Simulation summary

Within DFT-r2SCAN, Si on C's site near the interface of nitrided SiO2 on the polar faces of 4H-SiC (3.1 Å into the 4H-SiC from interface 2, the C face, (000-1), of 4H-SiC against nitrided SiO2, at a site bonded to 4 Si) (remark: one site in one model; a metastable level in HSE06; the same calculation in HSE06 missed its lab check) is found to have a (0/-1) charge transition level above the VBM of 4H-SiC of 2.21 eV and a (-1/-2) charge transition level above the VBM of 4H-SiC of 2.07 eV.